Relaxed structures from a DFT study of interstitial O near the interface of HfO2/SiO2 on Si(001)

They can include metastable forms and reference structures, such as a clean host or a free molecule. Learned potentials proposed many of the starting structures, and made any amorphous part.

A periodic cell (H4Hf33O131Si122, charge -1, net moment 1 μB), relaxed in HSE06:
290
Lattice="10.8885 0 0 0 10.8885 0 1.0762 -0.3654 37.9438" pbc="T T T"
O 2.893 2.673 0.191
O 8.357 8.064 0.24
Si 4.061 3.807 0.301
Si 9.492 9.225 0.265
Si 1.624 1.685 0.436
Si 2.034 7.018 0.36
Si 7.225 6.935 0.508
Si 4.144 9.352 0.455
Si 7.533 1.754 0.578
Si 9.207 3.528 0.642
Si 0.278 8.107 1.549
Si 2.859 0.01 1.645
Si 5.705 2.738 1.676
Si 3.049 5.423 1.717
Si 8.513 10.861 1.721
Si 8.331 5.342 1.815
Si 5.669 8.151 1.775
Si 0.134 2.714 1.878
Si 4.31 1.332 3.003
Si 9.823 6.747 3.007
Si 1.565 9.479 3.02
Si 1.6 4.111 3.086
Si 4.37 6.749 3.141
Si 7.077 9.525 3.071
Si 9.817 1.238 3.208
Si 6.961 4.054 3.183
Si 5.672 -0.023 4.408
Si 2.969 2.694 4.4
Si 2.95 8.137 4.407
Si 8.448 8.115 4.39
Si 8.39 2.652 4.458
Si 0.252 5.44 4.455
Si 0.293 10.784 4.514
Si 5.675 5.416 4.554
Si 1.649 1.319 5.81
Si 7.03 1.306 5.807
Si 4.294 4.028 5.833
Si 9.779 4.034 5.793
Si 1.609 6.789 5.804
Si 7.098 6.78 5.823
Si 9.78 9.442 5.821
Si 4.33 9.486 5.786
Si 8.412 -0.061 7.145
Si 2.999 -0.036 7.183
Si 0.261 2.674 7.159
Si 5.689 2.673 7.162
Si 2.952 5.419 7.165
Si 8.432 5.385 7.182
Si 0.25 8.102 7.189
Si 5.711 8.136 7.164
Si 4.373 1.322 8.549
Si 9.77 1.301 8.508
Si 7.055 4.011 8.534
Si 1.61 4.056 8.526
Si 4.348 6.75 8.521
Si 1.624 9.467 8.523
Si 7.081 9.485 8.54
Si 9.783 6.744 8.553
Si 11.116 -0.082 9.857
Si 5.752 -0.03 9.905
Si 8.403 2.633 9.903
Si 3.023 2.729 9.865
Si 5.701 5.377 9.889
Si 11.133 5.386 9.909
Si 3.012 8.129 9.888
Si 8.413 8.099 9.912
Si 1.643 1.311 11.093
Si 9.736 4.024 11.24
Si 1.636 6.762 11.227
Si 4.421 9.479 11.239
Si 4.38 4.046 11.32
Si 7.033 6.733 11.266
Si 9.764 9.463 11.285
Si 7.085 1.282 11.356
Si 11.155 2.599 12.439
Si 3.053 0.042 12.454
Si 8.375 5.38 12.637
Si 3.012 5.465 12.628
Si 11.188 8.124 12.597
Si 5.732 2.666 12.73
Si 5.711 8.08 12.678
Si 8.385 10.725 12.748
Si 1.626 3.966 13.745
Si 1.759 9.551 13.78
Si 9.905 1.218 13.884
Si 9.814 6.743 13.917
Si 4.349 1.259 14.021
Si 7.1 4.005 14.123
Si 4.245 6.881 14.077
Si 7.051 9.313 14.211
Si 11.009 5.111 15.06
Si 0.672 0.175 15.176
Si 2.732 2.523 15.192
Si 8.874 2.807 15.189
Si 3.348 8.737 15.294
Si 5.187 10.318 15.285
Si 8.37 7.701 15.509
O 9.926 3.998 15.634
O 1.658 1.383 15.665
O 7.473 6.444 16.023
H 0.886 5.781 16.13
Si 6.59 5.092 16.192
O 8.475 1.969 16.545
O 3.139 3.384 16.513
O 11.25 10.243 16.548
H 5.48 -0.148 16.683
O 2.556 8.694 16.753
O 5.22 5.626 16.89
O 9.109 8.218 16.877
O 7.173 3.997 17.24
Si 1.368 9.472 17.577
Si 8.034 2.781 17.894
Si 2.566 3.683 18.012
O 0.997 4.078 17.968
O 10.075 6.011 17.961
Si 9.891 7.607 18.172
O 11.318 8.372 18.32
O 9.35 3.466 18.544
Si 4.839 5.721 18.478
O 3.405 4.944 18.61
O 2.061 10.541 18.573
Si 10.514 4.596 18.655
O 2.726 2.285 18.809
O 7.265 1.776 18.911
O 4.976 7.247 19.051
O 5.934 4.856 19.299
Si 2.05 0.992 19.522
O 8.984 7.832 19.511
O 11.374 1.342 19.799
O 6.532 10.135 19.828
Si 7.367 0.632 20.126
O 10.726 4.867 20.214
O 8.999 0.415 20.26
Hf 5.806 8.338 20.522
O 2.813 0.711 20.891
Si 10.284 1.1 20.95
Si 6.339 4.851 20.853
Si 9.026 8.005 21.127
O 7.793 4.284 21.166
O 6.299 6.412 21.348
O 6.946 1.212 21.565
O 5.179 3.996 21.596
O 3.334 5.868 21.637
O 7.547 8.448 21.707
O 10.138 8.941 21.677
O 10.004 2.473 21.835
Hf 9.686 4.509 21.811
O 4.283 8.348 21.834
O 9.161 6.574 21.933
O 1.625 7.902 21.955
O 10.889 0.303 22.232
O 2.708 3.274 22.235
Si 3.803 4.44 22.268
Si 3.05 7.323 22.282
O 4.888 -0.12 22.673
Hf 3.153 1.084 22.798
O 11.222 4.893 23.138
Hf 11.52 9.297 23.052
Hf 7.453 6.715 23.219
O 2.481 10.047 23.34
Hf 6.394 0.988 23.456
O 1.487 1.85 23.729
O 4.816 2.232 23.698
O 6.4 5.09 23.804
Hf 10.366 1.589 23.871
O 3.715 4.743 23.894
O 8.792 4.93 23.897
O 3.296 7.336 23.947
O 8.329 2.094 23.951
O 5.827 7.659 24.029
Hf 4.442 9.312 24.009
Hf 1.756 3.861 24.173
O 11.403 7.874 24.548
O 10.563 -0.221 24.684
Hf 10.343 6.092 24.693
O 8.639 7.485 24.708
O 6.242 10.215 24.739
Hf 7.45 3.678 24.967
Hf 4.992 6.016 24.978
O 3.677 0.476 25.103
O 10.906 3.13 25.241
O 6.516 1.729 25.54
O 1.289 5.568 25.451
Hf 4.484 2.309 25.77
O 2.627 3.084 25.907
O 5.547 4.122 25.937
Hf 2.099 7.402 25.919
O 3.655 8.865 25.925
O 6.629 6.354 26.338
O 3.681 6.125 26.474
O 8.551 9.814 26.479
O 9.686 6.057 26.568
Hf 6.77 -0.163 26.652
Hf 8.228 7.641 26.718
Hf 10.474 10.485 26.729
O 1.394 0.826 26.846
O 1.215 9.168 26.811
Hf 2.977 10.53 26.848
O 7.923 3.798 26.885
O 9.873 1.503 27.027
Hf 0.861 2.764 27.12
O 4.666 0.906 27.367
O 6.418 8.915 27.519
Hf 6.439 4.95 27.864
O 1.868 6.964 28.016
O 9.911 7.979 27.985
O 7.22 1.147 28.157
O 10.312 3.964 28.186
Hf 8.799 2.539 28.342
O 2.159 3.858 28.307
O 4.85 3.656 28.409
Hf 3.285 5.548 28.441
O 7.958 6.206 28.538
Hf 9.885 5.917 28.693
O 5.142 6.436 28.814
O 2.732 9.738 28.822
O 10.579 10.372 28.834
Hf 11.664 8.557 28.922
Hf 5.545 1.865 29.181
Hf 5.713 8.387 29.344
O 0.883 1.918 29.364
O 7.231 3.489 29.395
O 5.342 10.522 29.679
O 3.67 1.531 29.896
O 11.003 6.986 30.08
O 9.211 1.894 30.237
Hf 2.331 3.025 30.166
O 2.871 5.162 30.351
O 7.315 8.269 30.353
Hf 10.847 0.527 30.54
Hf 3.52 10.384 30.494
O 9.496 4.646 30.792
O 0.899 9.392 30.843
O 4.362 8.505 30.873
O 5.822 2.493 31.246
Hf 7.883 3.259 31.363
O 1.899 0.864 31.614
O 1.053 3.728 31.648
Si 7.68 8.454 31.91
O 3.5 3.434 32.04
Si 10.563 4.511 31.981
O 7.051 4.936 32.102
Hf 11.133 7.895 32.091
O 2.373 7.247 32.248
O 9.144 7.902 32.159
O 9.859 0.115 32.252
O 7.435 9.994 32.317
Hf 2.494 5.222 32.425
Si 4.798 2.621 32.508
O 7.82 1.75 32.642
O 11.217 5.848 32.594
O 6.5 7.62 32.75
O 3.189 9.867 32.699
Si 8.4 0.28 32.91
O 4.201 1.163 32.909
O 4.725 5.988 32.947
Hf 4.04 7.985 32.926
Si 2.706 0.496 32.99
O 9.824 3.6 33.131
Si 6.371 5.973 33.095
O 5.404 3.315 33.86
O 11.164 8.705 33.92
O 1.903 0.789 34.33
O 2.434 5.227 34.397
O 8.274 0.085 34.539
O 7.182 5.869 34.515
Si 10.008 3.444 34.773
O 3.415 7.647 34.805
O 11.525 2.888 35.157
O 8.822 2.504 35.303
O 9.623 4.907 35.337
O 9.259 7.456 35.27
O 3.491 2.515 35.382
Si 5.114 2.78 35.381
Si 2.455 6.475 35.415
Si 10.756 8.128 35.354
O 6.22 1.573 35.523
Si 1.962 1.937 35.477
Si 8.475 6.06 35.488
Si 7.831 1.244 35.564
O 11.837 6.991 35.733
O 5.444 3.764 36.648
O 10.805 9.194 36.619
O 1.891 1.222 36.937
O 2.89 5.904 36.884
O 7.853 5.997 36.992
O 8.158 0.771 37.071
H 5.877 9.564 37.197
H 10.769 3.593 37.263
O 4.141 7.856 37.922

A periodic cell (H4Hf33O131Si122, charge -2), relaxed in HSE06:
290
Lattice="10.8885 0 0 0 10.8885 0 1.0762 -0.3654 37.9438" pbc="T T T"
O 2.883 2.685 0.174
O 8.347 8.074 0.221
Si 4.052 3.817 0.304
Si 9.483 9.234 0.267
Si 1.617 1.695 0.44
Si 2.025 7.029 0.366
Si 7.217 6.946 0.509
Si 4.132 9.361 0.456
Si 7.522 1.763 0.585
Si 9.194 3.537 0.644
Si 2.849 0.02 1.648
Si 0.267 8.117 1.553
Si 5.693 2.747 1.679
Si 3.039 5.433 1.719
Si 8.502 10.869 1.723
Si 8.321 5.353 1.816
Si 5.659 8.161 1.773
Si 0.125 2.724 1.877
Si 4.298 1.343 3.008
Si 9.811 6.758 3.011
Si 1.553 9.491 3.023
Si 1.588 4.122 3.088
Si 4.36 6.761 3.142
Si 7.065 9.535 3.072
Si 9.807 1.249 3.208
Si 6.95 4.066 3.184
Si 5.66 -0.013 4.41
Si 2.956 2.706 4.404
Si 2.939 8.148 4.41
Si 8.435 8.126 4.394
Si 8.379 2.663 4.459
Si 0.241 5.451 4.458
Si 0.281 10.797 4.517
Si 5.663 5.429 4.555
Si 1.637 1.332 5.814
Si 7.017 1.318 5.809
Si 4.282 4.042 5.835
Si 9.766 4.046 5.796
Si 1.597 6.801 5.808
Si 7.083 6.792 5.826
Si 4.317 9.499 5.79
Si 9.767 9.454 5.823
Si 8.396 -0.051 7.148
Si 2.987 -0.021 7.186
Si 0.248 2.688 7.163
Si 5.676 2.686 7.164
Si 2.94 5.433 7.17
Si 8.417 5.397 7.183
Si 0.235 8.113 7.192
Si 5.695 8.147 7.169
Si 9.756 1.313 8.51
Si 7.043 4.022 8.538
Si 1.597 4.071 8.532
Si 4.335 6.763 8.531
Si 1.613 9.478 8.523
Si 7.065 9.497 8.545
Si 4.361 1.338 8.552
Si 9.765 6.754 8.555
Si 11.101 -0.072 9.854
Si 5.733 -0.019 9.908
Si 8.39 2.643 9.907
Si 3.016 2.75 9.871
Si 5.69 5.385 9.895
Si 11.119 5.404 9.911
Si 2.994 8.144 9.893
Si 8.391 8.103 9.918
Si 1.627 1.329 11.084
Si 9.723 4.038 11.242
Si 1.626 6.767 11.233
Si 4.416 9.484 11.244
Si 4.353 4.08 11.336
Si 7 6.753 11.281
Si 9.745 9.474 11.28
Si 7.067 1.294 11.359
Si 3.034 0.051 12.437
Si 11.153 2.619 12.44
Si 8.352 5.389 12.639
Si 11.175 8.142 12.589
Si 5.716 2.686 12.731
Si 3.05 5.555 12.655
Si 5.637 8.048 12.702
Si 8.367 10.728 12.746
Si 1.654 4 13.709
Si 1.773 9.542 13.777
Si 9.913 1.206 13.87
Si 9.808 6.745 13.91
Si 4.341 1.255 14.006
Si 7.115 3.986 14.135
Si 4.44 6.696 14.217
Si 7.028 9.294 14.187
Si 11.015 5.104 15.034
Si 0.689 0.168 15.147
Si 2.728 2.535 15.164
Si 8.891 2.791 15.172
Si 3.372 8.633 15.208
Si 5.154 10.287 15.246
Si 8.354 7.692 15.501
O 1.643 1.405 15.641
O 9.944 3.985 15.624
H 0.879 5.773 16.116
O 7.491 6.432 16.065
Si 6.577 5.089 16.163
O 8.504 1.959 16.545
O 3.136 3.38 16.505
O 11.277 10.246 16.536
H 5.436 10.717 16.647
O 2.576 8.664 16.703
O 5.231 5.596 16.934
O 9.111 8.22 16.869
O 7.165 3.984 17.228
Si 1.404 9.444 17.525
Si 8.036 2.781 17.871
Si 2.572 3.661 18.002
O 1.004 4.063 17.981
O 10.082 6.007 17.961
Si 9.908 7.608 18.146
O 11.34 8.36 18.291
Si 4.85 5.681 18.5
O 9.342 3.467 18.555
Si 10.515 4.59 18.64
O 3.418 4.901 18.644
O 2.087 10.502 18.559
O 2.729 2.257 18.794
O 7.281 1.766 18.907
O 4.981 7.209 19.089
O 5.951 4.825 19.329
Si 2.061 0.955 19.49
O 9.015 7.831 19.509
O 11.384 1.303 19.785
O 6.538 10.123 19.836
Si 7.374 0.626 20.113
O 10.73 4.861 20.207
O 9.002 0.396 20.275
Hf 5.814 8.323 20.518
O 2.815 0.696 20.878
Si 10.298 1.08 20.939
Si 6.349 4.831 20.876
Si 9.041 7.99 21.119
O 7.799 4.268 21.212
O 6.305 6.393 21.372
O 6.948 1.207 21.558
O 5.188 3.979 21.622
O 3.343 5.859 21.649
O 7.56 8.426 21.702
O 10.139 8.928 21.7
O 10.025 2.457 21.828
Hf 9.704 4.498 21.797
O 4.296 8.34 21.848
O 9.177 6.561 21.936
O 1.636 7.891 21.965
O 10.908 0.291 22.23
O 2.709 3.268 22.238
Si 3.809 4.43 22.275
Si 3.063 7.316 22.287
O 4.893 -0.125 22.672
Hf 3.155 1.071 22.773
O 11.228 4.883 23.143
Hf 11.529 9.289 23.053
Hf 7.465 6.701 23.213
O 2.493 10.041 23.342
Hf 6.402 0.984 23.442
O 1.5 1.839 23.732
O 4.819 2.222 23.691
O 6.407 5.08 23.817
Hf 10.377 1.581 23.857
O 3.721 4.73 23.904
O 8.8 4.927 23.912
O 8.341 2.089 23.951
O 3.306 7.326 23.956
O 5.839 7.651 24.035
Hf 4.453 9.306 24.008
Hf 1.762 3.85 24.174
O 11.413 7.869 24.556
O 10.57 -0.224 24.685
Hf 10.352 6.088 24.691
O 8.648 7.483 24.71
O 6.256 10.212 24.733
Hf 7.463 3.673 24.968
Hf 5 6.012 24.98
O 3.692 0.463 25.109
O 10.915 3.117 25.242
O 6.524 1.726 25.535
O 1.295 5.561 25.454
Hf 4.49 2.305 25.753
O 2.633 3.077 25.912
Hf 2.108 7.397 25.921
O 3.663 8.859 25.929
O 5.555 4.115 25.95
O 6.634 6.357 26.346
O 3.689 6.119 26.479
O 8.559 9.813 26.481
Hf 6.78 -0.159 26.644
O 9.694 6.057 26.57
Hf 8.237 7.638 26.713
Hf 10.483 10.483 26.728
O 1.402 0.821 26.849
O 1.225 9.166 26.815
Hf 2.988 10.528 26.849
O 7.931 3.798 26.889
O 9.88 1.499 27.035
Hf 0.867 2.76 27.119
O 4.67 0.92 27.369
O 6.417 8.926 27.518
Hf 6.446 4.952 27.867
O 1.877 6.963 28.019
O 9.92 7.98 27.983
O 7.222 1.15 28.156
O 10.319 3.962 28.187
Hf 8.805 2.54 28.343
O 2.162 3.858 28.309
O 4.85 3.678 28.433
Hf 3.297 5.543 28.445
O 7.967 6.205 28.541
Hf 9.894 5.916 28.692
O 5.148 6.446 28.819
O 2.742 9.737 28.827
O 10.585 10.37 28.836
Hf 11.673 8.556 28.923
Hf 5.547 1.872 29.18
Hf 5.713 8.396 29.342
O 0.887 1.918 29.366
O 7.235 3.488 29.396
O 5.346 10.533 29.685
O 3.671 1.536 29.896
O 11.009 6.987 30.08
O 9.216 1.895 30.239
Hf 2.332 3.028 30.168
O 7.317 8.277 30.348
O 2.869 5.166 30.354
Hf 10.85 0.527 30.541
Hf 3.524 10.391 30.498
O 9.499 4.649 30.788
O 0.902 9.393 30.845
O 4.367 8.513 30.875
O 5.823 2.499 31.247
Hf 7.886 3.262 31.364
O 1.9 0.867 31.614
O 1.052 3.729 31.65
Si 7.681 8.456 31.907
O 3.5 3.438 32.041
Si 10.562 4.514 31.98
O 7.052 4.94 32.098
Hf 11.134 7.898 32.094
O 2.374 7.25 32.247
O 9.145 7.902 32.152
O 9.859 0.116 32.252
O 7.437 9.994 32.318
Hf 2.493 5.225 32.428
Si 4.799 2.626 32.509
O 7.819 1.75 32.637
O 11.217 5.851 32.593
O 6.501 7.622 32.744
O 3.19 9.871 32.7
Si 8.4 0.282 32.913
O 4.202 1.165 32.905
O 4.725 5.991 32.944
Hf 4.04 7.988 32.928
Si 2.706 0.5 32.992
O 9.817 3.605 33.127
Si 6.371 5.975 33.093
O 5.403 3.321 33.859
O 11.158 8.713 33.917
O 1.901 0.793 34.329
O 2.435 5.235 34.397
O 8.271 0.091 34.539
O 7.18 5.873 34.512
Si 10.003 3.449 34.772
O 3.413 7.652 34.802
O 11.521 2.893 35.145
O 8.814 2.51 35.294
O 9.62 4.914 35.329
O 9.254 7.463 35.26
O 3.487 2.522 35.37
Si 5.11 2.787 35.384
Si 2.452 6.481 35.419
Si 10.75 8.137 35.354
O 6.214 1.578 35.517
Si 1.958 1.942 35.478
Si 8.472 6.067 35.49
Si 7.825 1.25 35.567
O 11.832 6.996 35.721
O 5.44 3.772 36.645
O 10.801 9.201 36.616
O 1.886 1.229 36.933
O 2.882 5.913 36.885
O 7.848 6.004 36.989
O 8.153 0.781 37.07
H 5.86 9.573 37.194
H 10.747 3.595 37.257
O 4.129 7.867 37.914

A periodic cell (H4Hf33O131Si122, charge -2), relaxed in HSE06:
290
Lattice="10.8885 0 0 0 10.8885 0 1.0762 -0.3654 37.9438" pbc="T T T"
O 2.882 2.683 0.174
O 8.346 8.073 0.221
Si 4.052 3.815 0.304
Si 9.483 9.233 0.267
Si 1.616 1.693 0.44
Si 2.025 7.027 0.366
Si 7.216 6.945 0.51
Si 4.131 9.36 0.456
Si 7.523 1.763 0.584
Si 9.195 3.537 0.644
Si 2.849 0.019 1.648
Si 0.266 8.116 1.553
Si 5.694 2.746 1.679
Si 3.039 5.432 1.719
Si 8.502 10.868 1.723
Si 8.321 5.352 1.817
Si 5.658 8.16 1.774
Si 0.125 2.724 1.877
Si 4.298 1.342 3.008
Si 9.81 6.758 3.012
Si 1.552 9.49 3.024
Si 1.588 4.122 3.088
Si 4.359 6.76 3.143
Si 7.064 9.535 3.072
Si 9.807 1.248 3.208
Si 6.95 4.066 3.184
Si 5.66 -0.013 4.41
Si 2.956 2.706 4.404
Si 2.939 8.148 4.41
Si 8.434 8.126 4.394
Si 8.379 2.663 4.459
Si 0.241 5.451 4.458
Si 0.281 10.796 4.518
Si 5.663 5.428 4.555
Si 1.636 1.333 5.814
Si 7.017 1.318 5.809
Si 4.281 4.043 5.835
Si 9.766 4.047 5.796
Si 1.597 6.802 5.809
Si 7.083 6.792 5.826
Si 4.317 9.499 5.79
Si 9.766 9.455 5.824
Si 8.396 -0.05 7.148
Si 2.987 -0.02 7.186
Si 0.248 2.689 7.164
Si 5.676 2.687 7.164
Si 2.94 5.434 7.17
Si 8.418 5.398 7.183
Si 0.235 8.114 7.192
Si 5.695 8.148 7.169
Si 9.756 1.314 8.51
Si 7.043 4.023 8.538
Si 1.597 4.072 8.533
Si 4.334 6.764 8.531
Si 1.612 9.479 8.523
Si 7.065 9.498 8.546
Si 4.361 1.339 8.552
Si 9.765 6.755 8.556
Si 11.102 -0.07 9.855
Si 5.734 -0.017 9.908
Si 8.39 2.645 9.908
Si 3.017 2.752 9.872
Si 5.69 5.386 9.896
Si 11.119 5.406 9.912
Si 2.994 8.146 9.893
Si 8.391 8.105 9.918
Si 1.627 1.331 11.085
Si 9.723 4.04 11.243
Si 1.626 6.769 11.234
Si 4.416 9.486 11.245
Si 4.353 4.083 11.337
Si 7 6.755 11.282
Si 9.745 9.476 11.281
Si 7.067 1.297 11.36
Si 3.035 0.053 12.438
Si 11.154 2.622 12.441
Si 8.353 5.391 12.639
Si 11.175 8.144 12.589
Si 5.717 2.689 12.731
Si 3.051 5.557 12.656
Si 5.637 8.05 12.702
Si 8.368 10.73 12.746
Si 1.654 4.003 13.71
Si 1.773 9.544 13.777
Si 9.914 1.209 13.871
Si 9.808 6.747 13.911
Si 4.341 1.258 14.007
Si 7.116 3.988 14.136
Si 4.44 6.698 14.217
Si 7.028 9.298 14.187
Si 11.016 5.107 15.036
Si 0.689 0.17 15.148
Si 2.728 2.538 15.165
Si 8.892 2.794 15.173
Si 3.373 8.636 15.208
Si 5.155 10.289 15.247
Si 8.354 7.695 15.501
O 1.644 1.408 15.642
O 9.945 3.988 15.626
H 0.88 5.776 16.117
O 7.49 6.436 16.065
Si 6.577 5.092 16.164
O 8.504 1.962 16.546
O 3.137 3.382 16.506
O 11.277 10.249 16.537
H 5.437 10.72 16.648
O 2.577 8.666 16.703
O 5.231 5.597 16.935
O 9.112 8.222 16.869
O 7.168 3.988 17.23
Si 1.404 9.446 17.526
Si 8.037 2.784 17.873
Si 2.573 3.663 18.003
O 1.005 4.064 17.981
O 10.083 6.009 17.962
Si 9.909 7.61 18.147
O 11.34 8.362 18.292
Si 4.85 5.683 18.501
O 9.344 3.468 18.556
Si 10.516 4.591 18.641
O 3.418 4.903 18.646
O 2.089 10.504 18.559
O 2.729 2.259 18.796
O 7.282 1.768 18.908
O 4.982 7.211 19.09
O 5.951 4.826 19.33
Si 2.061 0.957 19.491
O 9.015 7.833 19.509
O 11.384 1.304 19.785
O 6.538 10.125 19.837
Si 7.375 0.628 20.114
O 10.731 4.863 20.208
O 9.003 0.397 20.276
Hf 5.815 8.324 20.519
O 2.815 0.697 20.879
Si 10.299 1.082 20.939
Si 6.349 4.832 20.876
Si 9.042 7.992 21.119
O 7.8 4.269 21.212
O 6.305 6.394 21.372
O 6.948 1.208 21.558
O 5.189 3.979 21.622
O 3.343 5.859 21.649
O 7.561 8.427 21.703
O 10.139 8.929 21.7
O 10.026 2.458 21.829
Hf 9.705 4.499 21.798
O 4.296 8.341 21.848
O 9.178 6.563 21.937
O 1.637 7.892 21.965
O 10.909 0.292 22.23
O 2.709 3.269 22.239
Si 3.809 4.43 22.275
Si 3.063 7.316 22.287
O 4.893 -0.125 22.672
Hf 3.156 1.071 22.774
O 11.229 4.883 23.143
Hf 11.53 9.29 23.053
Hf 7.465 6.701 23.213
O 2.494 10.041 23.342
Hf 6.402 0.984 23.443
O 1.501 1.839 23.733
O 4.819 2.222 23.692
O 6.408 5.08 23.817
Hf 10.378 1.581 23.857
O 3.722 4.731 23.904
O 8.801 4.927 23.912
O 8.341 2.088 23.951
O 3.307 7.326 23.956
O 5.84 7.651 24.036
Hf 4.453 9.306 24.009
Hf 1.762 3.85 24.174
O 11.414 7.869 24.556
O 10.57 -0.225 24.684
Hf 10.353 6.088 24.691
O 8.649 7.483 24.71
O 6.257 10.212 24.733
Hf 7.464 3.672 24.968
Hf 5.001 6.012 24.98
O 3.692 0.463 25.109
O 10.915 3.117 25.242
O 6.524 1.725 25.535
O 1.296 5.561 25.455
Hf 4.49 2.304 25.754
O 2.634 3.076 25.912
Hf 2.109 7.396 25.921
O 3.664 8.859 25.929
O 5.555 4.115 25.95
O 6.634 6.356 26.346
O 3.69 6.118 26.479
O 8.559 9.812 26.481
Hf 6.78 -0.16 26.644
O 9.694 6.056 26.569
Hf 8.238 7.638 26.713
Hf 10.484 10.482 26.727
O 1.402 0.82 26.849
O 1.225 9.165 26.814
Hf 2.988 10.527 26.849
O 7.931 3.797 26.889
O 9.88 1.498 27.035
Hf 0.868 2.759 27.119
O 4.671 0.918 27.369
O 6.418 8.924 27.518
Hf 6.446 4.95 27.867
O 1.878 6.962 28.019
O 9.92 7.979 27.983
O 7.223 1.149 28.156
O 10.319 3.961 28.187
Hf 8.805 2.538 28.342
O 2.162 3.857 28.308
O 4.85 3.676 28.432
Hf 3.297 5.542 28.444
O 7.967 6.203 28.541
Hf 9.894 5.915 28.691
O 5.149 6.444 28.819
O 2.742 9.736 28.827
O 10.586 10.369 28.835
Hf 11.672 8.555 28.923
Hf 5.548 1.869 29.179
Hf 5.714 8.394 29.341
O 0.887 1.916 29.366
O 7.235 3.486 29.396
O 5.347 10.531 29.684
O 3.672 1.534 29.896
O 11.009 6.985 30.08
O 9.217 1.893 30.239
Hf 2.333 3.026 30.167
O 7.318 8.275 30.348
O 2.87 5.164 30.354
Hf 10.85 0.526 30.54
Hf 3.525 10.389 30.497
O 9.5 4.646 30.789
O 0.902 9.391 30.845
O 4.368 8.511 30.875
O 5.824 2.496 31.247
Hf 7.886 3.26 31.363
O 1.901 0.864 31.613
O 1.053 3.727 31.65
Si 7.682 8.454 31.906
O 3.501 3.435 32.04
Si 10.563 4.511 31.98
O 7.053 4.937 32.098
Hf 11.135 7.896 32.093
O 2.374 7.248 32.246
O 9.146 7.9 32.152
O 9.86 0.115 32.252
O 7.438 9.992 32.317
Hf 2.494 5.222 32.427
Si 4.799 2.623 32.509
O 7.82 1.748 32.637
O 11.218 5.848 32.593
O 6.502 7.62 32.744
O 3.189 9.868 32.7
Si 8.401 0.28 32.912
O 4.202 1.162 32.904
O 4.726 5.989 32.944
Hf 4.04 7.986 32.927
Si 2.706 0.497 32.992
O 9.819 3.602 33.127
Si 6.372 5.973 33.092
O 5.403 3.317 33.859
O 11.158 8.711 33.916
O 1.9 0.792 34.328
O 2.436 5.232 34.397
O 8.271 0.088 34.539
O 7.181 5.871 34.511
Si 10.003 3.447 34.772
O 3.414 7.65 34.801
O 11.522 2.891 35.147
O 8.814 2.508 35.293
O 9.62 4.911 35.33
O 9.255 7.46 35.259
O 3.487 2.519 35.37
Si 5.11 2.784 35.384
Si 2.453 6.479 35.418
Si 10.751 8.134 35.354
O 6.214 1.575 35.517
Si 1.959 1.94 35.478
Si 8.472 6.064 35.49
Si 7.826 1.248 35.567
O 11.832 6.993 35.719
O 5.44 3.769 36.645
O 10.802 9.198 36.615
O 1.886 1.227 36.933
O 2.883 5.912 36.885
O 7.848 6.002 36.989
O 8.154 0.779 37.07
H 5.859 9.572 37.194
H 10.748 3.595 37.258
O 4.128 7.866 37.914
